crystal	symmetry	case	method	isomer shift against Ir metal (Ir) [mm/s]
Sc2RhIrIn4	Amm2, no. 38	193Ir Mössbauer spectrum	r²SCAN	0.47